amorphous In-Ga-Zn oxide (In:Ga:Zn = 2:1:3), O atom (neighbours Zn at 2.04 Å (which has 4 O), Ga at 2.06 Å (5 O), In at 2.08 Å (6 O), Zn at 2.13 Å (5 O)), defect-free, quenched sample 6, 1 eV broadening, energy scale calibrated to ZnO's measured peak | r2SCAN with half a core hole (remark: such values missed their lab check; a learned potential made the glass) | O K-edge XANES onset energy at σ = 0.25 Mb: 531.48 eV | center of gravity of the O K-edge absorption from 528 to 548 eV: 538.52 eV | position of the 1st of 2 absorption peaks at the O K edge: 536.0 eV | O K-edge photoabsorption peak location (no. 2 of 2): 539.5 eV
amorphous InGaZnO4 of low density (5.24 g/cm³), O atom (neighbours Ga at 1.87 Å (which has 4 O), Ga at 1.88 Å (5 O), In at 2.22 Å (6 O), Zn at 2.37 Å (4 O)), defect-free, quenched sample 6, 1 eV broadening, energy scale calibrated to ZnO's measured peak | r2SCAN with a full core hole (remark: such values missed their lab check; a learned potential made the glass) | O K-edge XANES onset energy at σ = 0.25 Mb: 532.56 eV | center of gravity of the O K-edge absorption from 528 to 548 eV: 538.43 eV | position of the 1st of 3 absorption peaks at the O K edge: 534.2 eV | O K-edge photoabsorption peak location (no. 2 of 3): 535.8 eV | photon energy at the 3rd of 3 O K-edge absorption maxima: 538.0 eV
amorphous Ga$_{2}$O$_{3}$, O atom (neighbours Ga at 1.83 Å (which has 4 O), Ga at 1.88 Å (5 O), Ga at 2.03 Å (5 O)), defect-free, quenched sample 5, 1 eV broadening, energy scale calibrated to ZnO's measured peak | LAK with a full core hole on r2SCAN geometries (remark: such values missed their lab check; a learned potential made the glass) | O K-edge XANES onset energy at σ = 0.25 Mb: 532.89 eV | center of gravity of the O K-edge absorption from 528 to 548 eV: 538.87 eV | position of the 1st of 3 absorption peaks at the O K edge: 534.5 eV | O K-edge photoabsorption peak location (no. 2 of 3): 539.8 eV | photon energy at the 3rd of 3 O K-edge absorption maxima: 543.8 eV
amorphous indium gallium oxide with an atomic In:Ga ratio of 1:5, O atom (neighbours Ga at 1.86 Å (which has 4 O), Ga at 1.86 Å (4 O), In at 2.13 Å (5 O)), defect-free, quenched sample 3, 1 eV broadening, energy scale calibrated to ZnO's measured peak | r2SCAN with a full core hole (remark: such values missed their lab check; a learned potential made the glass) | O K-edge XANES onset energy at σ = 0.25 Mb: 532.55 eV | center of gravity of the O K-edge absorption from 528 to 548 eV: 538.52 eV | position of the 1st of 2 absorption peaks at the O K edge: 535.6 eV | O K-edge photoabsorption peak location (no. 2 of 2): 540.0 eV
a-In–Ga–Zn–O with cation ratio In:Ga:Zn = 3:2:1, O atom (neighbours Ga at 1.86 Å (which has 4 O), Ga at 2.02 Å (5 O), In at 2.12 Å (6 O), In at 2.18 Å (6 O)), defect-free, quenched sample 5, 1 eV broadening, energy scale calibrated to ZnO's measured peak | LAK with a full core hole on r2SCAN geometries (remark: such values missed their lab check; a learned potential made the glass) | O K-edge XANES onset energy at σ = 0.25 Mb: 532.93 eV | center of gravity of the O K-edge absorption from 528 to 548 eV: 538.88 eV | position of the 1st of 2 absorption peaks at the O K edge: 535.0 eV | O K-edge photoabsorption peak location (no. 2 of 2): 539.8 eV
a-In–Ga–Zn–O with cation ratio In:Ga:Zn = 2:1:2, O atom (neighbours Ga at 1.87 Å (which has 4 O), In at 2.06 Å (4 O), In at 2.09 Å (5 O)), defect-free, quenched sample 7, 1 eV broadening, energy scale calibrated to ZnO's measured peak | LAK with a full core hole on r2SCAN geometries (remark: such values missed their lab check; a learned potential made the glass) | O K-edge XANES onset energy at σ = 0.25 Mb: 531.71 eV | center of gravity of the O K-edge absorption from 528 to 548 eV: 538.45 eV | position of the 1st of 4 absorption peaks at the O K edge: 533.1 eV | O K-edge photoabsorption peak location (no. 2 of 4): 534.7 eV | photon energy at the 3rd of 4 O K-edge absorption maxima: 536.5 eV | O K-edge XAS peak position (4th of 4 peaks): 539.1 eV
amorphous indium zinc oxide with an atomic In:Zn ratio of 1:3, O atom (neighbours Zn at 1.92 Å (which has 4 O), Zn at 1.95 Å (4 O), Zn at 2.02 Å (4 O), In at 2.15 Å (6 O)), defect-free, quenched sample 6, 1 eV broadening, energy scale calibrated to ZnO's measured peak | r2SCAN with half a core hole (remark: such values missed their lab check; a learned potential made the glass) | O K-edge XANES onset energy at σ = 0.25 Mb: 531.88 eV | center of gravity of the O K-edge absorption from 528 to 548 eV: 538.79 eV | position of the 1st of 2 absorption peaks at the O K edge: 534.0 eV | O K-edge photoabsorption peak location (no. 2 of 2): 538.4 eV
amorphous In-Zn oxide (In:Zn = 1:1), O atom (neighbours Zn at 1.92 Å (which has 4 O), In at 2.09 Å (6 O), In at 2.13 Å (5 O)), defect-free, quenched sample 7, 1 eV broadening, energy scale calibrated to ZnO's measured peak | r2SCAN with half a core hole (remark: such values missed their lab check; a learned potential made the glass) | O K-edge XANES onset energy at σ = 0.25 Mb: 530.99 eV | center of gravity of the O K-edge absorption from 528 to 548 eV: 538.53 eV | position of the 1st of 5 absorption peaks at the O K edge: 533.2 eV | O K-edge photoabsorption peak location (no. 2 of 5): 536.0 eV | photon energy at the 3rd of 5 O K-edge absorption maxima: 538.8 eV | O K-edge XAS peak position (4th of 5 peaks): 543.2 eV
amorphous indium zinc oxide with an atomic In:Zn ratio of 1:2, mean spectrum of 8 random O atoms, defect-free, quenched sample 4, 1 eV broadening, energy scale calibrated to ZnO's measured peak | r2SCAN with a full core hole (remark: such values missed their lab check; a learned potential made the glass) | O K-edge XANES onset energy at σ = 0.25 Mb: 531.66 eV | center of gravity of the O K-edge absorption from 528 to 548 eV: 538.31 eV | photon energy at the only peak of the oxygen K-edge X-ray absorption spectrum: 533.6 eV
amorphous gallium zinc oxide with an atomic Ga:Zn ratio of 1:5, O atom (neighbours Zn at 1.87 Å (which has 4 O), Zn at 2.00 Å (4 O), Zn at 2.04 Å (4 O), Zn at 2.05 Å (4 O)), defect-free, quenched sample 7, 1 eV broadening, energy scale calibrated to ZnO's measured peak | r2SCAN with a full core hole (remark: such values missed their lab check; a learned potential made the glass) | O K-edge XANES onset energy at σ = 0.25 Mb: 531.77 eV | center of gravity of the O K-edge absorption from 528 to 548 eV: 539.00 eV | position of the 1st of 4 absorption peaks at the O K edge: 533.6 eV | O K-edge photoabsorption peak location (no. 2 of 4): 537.6 eV | photon energy at the 3rd of 4 O K-edge absorption maxima: 540.6 eV | O K-edge XAS peak position (4th of 4 peaks): 544.8 eV
a-In–Ga–Zn–O with cation ratio In:Ga:Zn = 2:3:1, O atom (neighbours In at 2.07 Å (which has 5 O), In at 2.13 Å (6 O), In at 2.14 Å (6 O), In at 2.30 Å (6 O)), defect-free, quenched sample 4, 1 eV broadening, energy scale calibrated to ZnO's measured peak | r2SCAN with half a core hole (remark: such values missed their lab check; a learned potential made the glass) | O K-edge XANES onset energy at σ = 0.25 Mb: 531.75 eV | center of gravity of the O K-edge absorption from 528 to 548 eV: 538.63 eV | position of the 1st of 4 absorption peaks at the O K edge: 533.5 eV | O K-edge photoabsorption peak location (no. 2 of 4): 538.3 eV | photon energy at the 3rd of 4 O K-edge absorption maxima: 540.2 eV | O K-edge XAS peak position (4th of 4 peaks): 542.8 eV
amorphous gallium zinc oxide with an atomic Ga:Zn ratio of 1:1, O atom (neighbours Ga at 1.81 Å (which has 4 O), Zn at 1.91 Å (4 O), Zn at 1.91 Å (4 O)), defect-free, quenched sample 6, 1 eV broadening, energy scale calibrated to ZnO's measured peak | r2SCAN with a full core hole (remark: such values missed their lab check; a learned potential made the glass) | O K-edge XANES onset energy at σ = 0.25 Mb: 532.14 eV | center of gravity of the O K-edge absorption from 528 to 548 eV: 538.78 eV | position of the 1st of 4 absorption peaks at the O K edge: 533.8 eV | O K-edge photoabsorption peak location (no. 2 of 4): 536.9 eV | photon energy at the 3rd of 4 O K-edge absorption maxima: 538.7 eV | O K-edge XAS peak position (4th of 4 peaks): 544.9 eV
a-In–Ga–Zn–O with cation ratio In:Ga:Zn = 1:3:6, O atom (neighbours Zn at 1.85 Å (which has 3 O), Zn at 2.03 Å (4 O), Zn at 2.07 Å (4 O), In at 2.18 Å (5 O)), defect-free, quenched sample 8, 1 eV broadening, energy scale calibrated to ZnO's measured peak | LAK with a full core hole on r2SCAN geometries (remark: such values missed their lab check; a learned potential made the glass) | O K-edge XANES onset energy at σ = 0.25 Mb: 531.66 eV | center of gravity of the O K-edge absorption from 528 to 548 eV: 538.58 eV | position of the 1st of 4 absorption peaks at the O K edge: 533.4 eV | O K-edge photoabsorption peak location (no. 2 of 4): 537.0 eV | photon energy at the 3rd of 4 O K-edge absorption maxima: 538.9 eV | O K-edge XAS peak position (4th of 4 peaks): 545.5 eV
amorphous In-Ga-Zn oxide (In:Ga:Zn = 1:2:1), O atom (neighbours Ga at 1.84 Å (which has 4 O), Zn at 1.93 Å (4 O), Zn at 1.96 Å (4 O)), defect-free, quenched sample 8, 1 eV broadening, energy scale calibrated to ZnO's measured peak | r2SCAN with half a core hole (remark: such values missed their lab check; a learned potential made the glass) | O K-edge XANES onset energy at σ = 0.25 Mb: 532.11 eV | center of gravity of the O K-edge absorption from 528 to 548 eV: 538.93 eV | position of the 1st of 3 absorption peaks at the O K edge: 535.5 eV | O K-edge photoabsorption peak location (no. 2 of 3): 537.7 eV | photon energy at the 3rd of 3 O K-edge absorption maxima: 541.6 eV
a-In–Ga–Zn–O with cation ratio In:Ga:Zn = 1:4:1, O atom (neighbours Ga at 1.83 Å (which has 4 O), Zn at 1.88 Å (4 O), In at 2.15 Å (6 O)), defect-free, quenched sample 8, 1 eV broadening, energy scale calibrated to ZnO's measured peak | r2SCAN with half a core hole (remark: such values missed their lab check; a learned potential made the glass) | O K-edge XANES onset energy at σ = 0.25 Mb: 532.49 eV | center of gravity of the O K-edge absorption from 528 to 548 eV: 538.93 eV | position of the 1st of 3 absorption peaks at the O K edge: 534.3 eV | O K-edge photoabsorption peak location (no. 2 of 3): 537.9 eV | photon energy at the 3rd of 3 O K-edge absorption maxima: 545.9 eV
amorphous indium gallium oxide with an atomic In:Ga ratio of 2:1, O atom (neighbours In at 2.12 Å (which has 5 O), In at 2.20 Å (6 O), In at 2.31 Å (6 O), In at 2.33 Å (5 O)), defect-free, quenched sample 1, 1 eV broadening, energy scale calibrated to ZnO's measured peak | r2SCAN with half a core hole (remark: such values missed their lab check; a learned potential made the glass) | O K-edge XANES onset energy at σ = 0.25 Mb: 531.41 eV | center of gravity of the O K-edge absorption from 528 to 548 eV: 538.26 eV | position of the 1st of 4 absorption peaks at the O K edge: 533.0 eV | O K-edge photoabsorption peak location (no. 2 of 4): 537.0 eV | photon energy at the 3rd of 4 O K-edge absorption maxima: 539.6 eV | O K-edge XAS peak position (4th of 4 peaks): 545.2 eV
amorphous gallium zinc oxide with an atomic Ga:Zn ratio of 2:1, O atom (neighbours Zn at 1.86 Å (which has 3 O), Ga at 1.90 Å (4 O), Ga at 1.90 Å (4 O); 3.92 Å from the defect) at an O vacancy (charge +2; the missing O was bonded to 2 Ga and 1 Zn; nearest metals Ga at 2.0 Å, Ga at 2.3 Å, Zn at 2.5 Å, Ga at 3.1 Å and Ga at 3.4 Å), 1 eV broadening, energy scale calibrated to ZnO's measured peak | r2SCAN with a full core hole (remark: such values missed their lab check; a learned potential made the glass; includes a lasting rearrangement of the glass) | O K-edge XANES onset energy at σ = 0.25 Mb: 532.48 eV | center of gravity of the O K-edge absorption from 528 to 548 eV: 538.51 eV | photon energy at the only peak of the oxygen K-edge X-ray absorption spectrum: 533.8 eV
amorphous gallium zinc oxide with an atomic Ga:Zn ratio of 5:1, random O atom, defect-free | r2SCAN with a full core hole (remark: such values missed their lab check; a learned potential made the glass) | onset energy of oxygen K-shell absorption (0.25 Mb crossing, 1 eV spectral broadening, calibrated with the measured ZnO peak, average of the 6 atoms with bonds to 3 Ga and 1 Zn): 533.03 eV | centroid of the O K-edge X-ray absorption spectrum between 528 and 548 eV, broadened by 1 eV, aligned to the experimental peak of ZnO and averaged over 64 sites: 538.84 eV | centre of gravity of the oxygen K-edge X-ray absorption from 528 to 548 eV, with 1 eV broadening and the energy scale set by the measured ZnO peak, smallest of 64 site values: 538.13 eV | normalized first moment of the O K-edge XAS over 528–548 eV (1 eV broadening, energy axis aligned to the experimental ZnO peak, highest of 64 sites): 539.67 eV | 1σ of the O K-edge XANES centroid (N = 64 sites): 0.26 eV | spectral centroid E$_{c}$ of the O K-edge absorption over 528–548 eV at 1 eV broadening, calibrated using the measured ZnO peak and averaged over the 27 sites with 2 Ga + 1 Zn coordination: 538.78 eV
a-In–Ga–Zn–O with cation ratio In:Ga:Zn = 10:1:1, O atom (neighbours In at 2.11 Å (which has 4 O), In at 2.16 Å (5 O), In at 2.30 Å (5 O), In at 2.42 Å (6 O)), defect-free, quenched sample 6, 1 eV broadening, energy scale calibrated to ZnO's measured peak | r2SCAN with half a core hole (remark: such values missed their lab check; a learned potential made the glass) | O K-edge XANES onset energy at σ = 0.25 Mb: 530.75 eV | center of gravity of the O K-edge absorption from 528 to 548 eV: 538.04 eV | position of the 1st of 2 absorption peaks at the O K edge: 532.6 eV | O K-edge photoabsorption peak location (no. 2 of 2): 538.2 eV
a-In–Ga–Zn–O with cation ratio In:Ga:Zn = 1:3:2, O atom (neighbours Ga at 1.82 Å (which has 4 O), Zn at 1.94 Å (5 O), Ga at 1.97 Å (5 O)), defect-free, quenched sample 5, 1 eV broadening, energy scale calibrated to ZnO's measured peak | r2SCAN with half a core hole (remark: such values missed their lab check; a learned potential made the glass) | O K-edge XANES onset energy at σ = 0.25 Mb: 532.62 eV | center of gravity of the O K-edge absorption from 528 to 548 eV: 539.19 eV | position of the 1st of 3 absorption peaks at the O K edge: 535.2 eV | O K-edge photoabsorption peak location (no. 2 of 3): 540.8 eV | photon energy at the 3rd of 3 O K-edge absorption maxima: 544.5 eV
amorphous gallium zinc oxide with an atomic Ga:Zn ratio of 1:2, O atom (neighbours Zn at 1.95 Å (which has 3 O), Zn at 1.96 Å (4 O), Zn at 1.98 Å (5 O), Zn at 1.99 Å (4 O); 2.65 Å from the defect) at an O vacancy (charge 0; the missing O was bonded to 1 Ga and 3 Zn; nearest metals Zn at 1.4 Å, Ga at 1.7 Å, Zn at 1.9 Å, Zn at 2.4 Å and Zn at 3.4 Å), 1 eV broadening, energy scale calibrated to ZnO's measured peak | LAK with a full core hole on r2SCAN geometries (remark: such values missed their lab check; a learned potential made the glass) | O K-edge XANES onset energy at σ = 0.25 Mb: 531.88 eV | center of gravity of the O K-edge absorption from 528 to 548 eV: 538.74 eV | position of the 1st of 3 absorption peaks at the O K edge: 534.3 eV | O K-edge photoabsorption peak location (no. 2 of 3): 537.5 eV | photon energy at the 3rd of 3 O K-edge absorption maxima: 543.8 eV
a-In–Ga–Zn–O with cation ratio In:Ga:Zn = 2:2:1, O atom (neighbours Zn at 1.90 Å (which has 3 O), In at 2.05 Å (5 O), Zn at 2.09 Å (4 O)), defect-free, quenched sample 7, 1 eV broadening, energy scale calibrated to ZnO's measured peak | r2SCAN with a full core hole (remark: such values missed their lab check; a learned potential made the glass) | O K-edge XANES onset energy at σ = 0.25 Mb: 530.99 eV | center of gravity of the O K-edge absorption from 528 to 548 eV: 538.33 eV | position of the 1st of 4 absorption peaks at the O K edge: 533.0 eV | O K-edge photoabsorption peak location (no. 2 of 4): 536.5 eV | photon energy at the 3rd of 4 O K-edge absorption maxima: 539.0 eV | O K-edge XAS peak position (4th of 4 peaks): 545.5 eV
amorphous indium gallium oxide with an atomic In:Ga ratio of 1:1, O atom (neighbours In at 2.07 Å (which has 6 O), In at 2.08 Å (6 O), In at 2.11 Å (6 O)), defect-free, quenched sample 7, 1 eV broadening, energy scale calibrated to ZnO's measured peak | LAK with a full core hole on r2SCAN geometries (remark: such values missed their lab check; a learned potential made the glass) | O K-edge XANES onset energy at σ = 0.25 Mb: 531.36 eV | center of gravity of the O K-edge absorption from 528 to 548 eV: 538.33 eV | position of the 1st of 2 absorption peaks at the O K edge: 533.0 eV | O K-edge photoabsorption peak location (no. 2 of 2): 537.4 eV
amorphous indium zinc oxide with an atomic In:Zn ratio of 2:1, O atom (neighbours Zn at 2.02 Å (which has 4 O), In at 2.06 Å (5 O), In at 2.16 Å (4 O), In at 2.24 Å (6 O)), defect-free, quenched sample 1, 1 eV broadening, energy scale calibrated to ZnO's measured peak | r2SCAN with half a core hole (remark: such values missed their lab check; a learned potential made the glass) | O K-edge XANES onset energy at σ = 0.25 Mb: 531.51 eV | center of gravity of the O K-edge absorption from 528 to 548 eV: 538.58 eV | position of the 1st of 3 absorption peaks at the O K edge: 533.7 eV | O K-edge photoabsorption peak location (no. 2 of 3): 537.3 eV | photon energy at the 3rd of 3 O K-edge absorption maxima: 539.0 eV
amorphous indium gallium oxide with an atomic In:Ga ratio of 1:2, O atom (neighbours Ga at 1.86 Å (which has 4 O), Ga at 1.93 Å (4 O), Ga at 2.00 Å (5 O)), defect-free, quenched sample 6, 1 eV broadening, energy scale calibrated to ZnO's measured peak | r2SCAN with half a core hole (remark: such values missed their lab check; a learned potential made the glass) | O K-edge XANES onset energy at σ = 0.25 Mb: 533.00 eV | center of gravity of the O K-edge absorption from 528 to 548 eV: 539.18 eV | position of the 1st of 3 absorption peaks at the O K edge: 535.4 eV | O K-edge photoabsorption peak location (no. 2 of 3): 538.6 eV | photon energy at the 3rd of 3 O K-edge absorption maxima: 546.6 eV
a-In–Ga–Zn–O with cation ratio In:Ga:Zn = 1:1:2, O atom (neighbours Zn at 1.96 Å (which has 4 O), In at 2.03 Å (4 O), In at 2.07 Å (5 O)), defect-free, quenched sample 8, 1 eV broadening, energy scale calibrated to ZnO's measured peak | r2SCAN with half a core hole (remark: such values missed their lab check; a learned potential made the glass) | O K-edge XANES onset energy at σ = 0.25 Mb: 530.73 eV | center of gravity of the O K-edge absorption from 528 to 548 eV: 538.42 eV | position of the 1st of 3 absorption peaks at the O K edge: 532.7 eV | O K-edge photoabsorption peak location (no. 2 of 3): 538.0 eV | photon energy at the 3rd of 3 O K-edge absorption maxima: 544.8 eV
amorphous indium zinc oxide with an atomic In:Zn ratio of 5:1, O atom (neighbours Zn at 2.02 Å (which has 5 O), In at 2.14 Å (6 O), In at 2.24 Å (5 O), In at 2.29 Å (5 O)), defect-free, quenched sample 4, 1 eV broadening, energy scale calibrated to ZnO's measured peak | r2SCAN with half a core hole (remark: such values missed their lab check; a learned potential made the glass) | O K-edge XANES onset energy at σ = 0.25 Mb: 531.46 eV | center of gravity of the O K-edge absorption from 528 to 548 eV: 538.18 eV | position of the 1st of 3 absorption peaks at the O K edge: 533.5 eV | O K-edge photoabsorption peak location (no. 2 of 3): 537.4 eV | photon energy at the 3rd of 3 O K-edge absorption maxima: 541.5 eV
a-In–Ga–Zn–O with cation ratio In:Ga:Zn = 4:1:1, O atom (neighbours In at 2.07 Å (which has 6 O), In at 2.16 Å (6 O), In at 2.23 Å (6 O), In at 2.41 Å (6 O)), defect-free, quenched sample 7, 1 eV broadening, energy scale calibrated to ZnO's measured peak | LAK with a full core hole on r2SCAN geometries (remark: such values missed their lab check; a learned potential made the glass) | O K-edge XANES onset energy at σ = 0.25 Mb: 531.34 eV | center of gravity of the O K-edge absorption from 528 to 548 eV: 538.35 eV | position of the 1st of 2 absorption peaks at the O K edge: 533.0 eV | O K-edge photoabsorption peak location (no. 2 of 2): 539.5 eV